Crystal & Space group & Theory & E_f [eV per atom] \\
\hline
erbium rhodium boride & P4_2/nmc & DFT-r2SCAN & -0.65 \\
RhSbF8 & C2/m & r2SCAN+rVV10 & -2.04 \\
Pt2K & Fd-3m & DFT-PBE & -0.19 \\
OsLuGe & P-62m & DFT-r2SCAN & -0.63 \\